Crystal, System, Theory, Remark, Result
N_O near the a-Al2O3/a-InGaZnO4 interface, 6.5 Å into the a-InGaZnO4 from interface 1, HISS, one site in one model; a metastable level in HSE06; includes a wider rearrangement of the stack; the same calculation in HSE06 missed its lab check, transition level above valence band of amorphous InGaZnO4 (+4/+3) 1.13 eV
N on O's site with added F near the interface of amorphous SiO2 on amorphous InGaZnO4, 6.5 Å into the amorphous InGaZnO4 from interface 1, HSE06, one site in one model; the glass itself may hold the carrier; includes a wider rearrangement of the stack; an unsure charge correction; its depth differs with its charge; this method missed its lab check, transition level above valence band of amorphous InGaZnO4 (+3/-2) 2.28 eV
carbon on the oxygen site with added hydrogen near the interface of a-HfO2 on a-InGaZnO4, 6.7 Å into the a-InGaZnO4 from interface 1, TASK, one site in one model; one charge is only metastable; the glass itself may hold the carrier; the passivant doesn't stay bonded at the defect; includes a wider rearrangement of the stack; an unsure charge correction; its depth differs with its charge; the same calculation in HSE06 missed its lab check, transition level above valence band of amorphous InGaZnO4 (+5/+4) 3.41 eV